Simulation summary

At the HSE06 hybrid DFT level, rock-salt manganese monoxide (remark: in its own antiferromagnetic order) shows a net magnetization of 0.00 μB per atom.